{"formula": "Hf-Rh-Pd-Al compound Hf3RhPd2Al3", "sg": "P-62m", "case": "(10-10) surface plane, slab thickness = 18.6 Å", "xc": "mBEEF", "remark": "doubtful: it includes the strain energy of another functional's geometry", "surface formation energy [J m-2]": 2.0}
{"formula": "Mg-Rh-Al compound MgRh2Al", "sg": "P4/mmm", "case": "(110) surface plane, slab thickness = 10.6 Å", "xc": "DFT (PBEsol)", "work function [eV]": 4.5}
{"formula": "AuAgIn", "sg": "I4mm", "case": "neutral Ag vacancy, 27-atom cell, from the pure elements", "xc": "HSE06 hybrid DFT", "remark": "doubtful: it includes the strain energy of another functional's geometry", "formation energy [eV]": 0.3}
{"formula": "Ga5AlNP5", "sg": "Pm", "case": "neutral P-on-Ga antisite (P_Ga) (site 1 of 5), 24-atom cell, chemical potentials of the pure elements", "xc": "r2SCAN meta-GGA", "formation energy [eV]": 2.8}
{"formula": "cesium lithium antimonide (CsLi2Sb)", "sg": "Pmmn", "case": "(100) surface plane, slab thickness = 14.3 Å", "xc": "HSE06 hybrid DFT", "average distance from each atom to its closest neighbor [Å]": 2.939, "distance between the top and bottom atomic planes of the slab [Å]": 12.60, "shortest interatomic distance [Å]": 2.618}
{"formula": "zirconium titanium carbide (Zr2Ti2C3)", "sg": "C2/m", "case": "(001) surface plane, slab thickness = 10.5 Å", "xc": "WC", "remark": "doubtful: it includes the strain energy of another functional's geometry", "surface formation energy [J m-2]": 2.3}
{"formula": "beryllium cadmium selenide (BeCdSe2)", "sg": "Pmc21", "case": "(010) surface plane, slab thickness = 13.9 Å", "xc": "HSE06 hybrid DFT", "calculated E_g (direct) [eV]": 2.656}
{"formula": "YBiO3", "sg": "R-3", "case": "(0001) surface, 14.8 Å film", "xc": "DFT (PBEsol)", "ionization potential [eV]": 6.2}